First-principles data

Calculations on interstitial O near the interface of amorphous Al2O3 on amorphous InGa3Zn2O8 (5.4 Å into the amorphous Al2O3 from interface 1, bonded to 1 Al + 1 O at charge 0, bonded to 3 Al at charge -2) with r2SCAN (remark: one site in one model; shallow levels aren't counted) yield a stable defect charge at EF − EV = 0, with EV that of a-InGa3Zn2O8 of 0.00 e and a thermodynamically stable charge state for EF at the a-InGa3Zn2O8 CBM of -2 e.